crystal	system	method	remark	areal density of contacts from the film's Ga to the electrode's Si [per nm²]	shortest length of contacts from the film's Ga to the electrode's Si [Å]	mean length of contacts from the film's Ga to the electrode's Si [Å]	areal density of contacts from the film's Ga to the electrode's W [per nm²]	shortest length of contacts from the film's Ga to the electrode's W [Å]	mean length of contacts from the film's Ga to the electrode's W [Å]
a shorted capacitor of wurtzite GaN (0001) between WSi2(110) electrodes	8 cation planes thick, tetragonal WSi2 strained to fit the film, abrupt single-domain model, at the interface that the polarization points toward	r2SCAN+rVV10	not checked against measurements; the electrode is strained by up to 6.1%; an electrode reconstructed	2.5	2.42	2.45	8.9	2.59	2.92